LAK gives a neutral silicon-on-tin antisite defect (Si$_{\mathrm{Sn}}$) (site 1 of 2) in SnSi$_{2}$Ge$_{3}$ [#156] (vs. pure elements, 36 atoms/cell) (remark: doubtful: it includes the strain energy of another functional's geometry) a formation energy of -0.43 eV.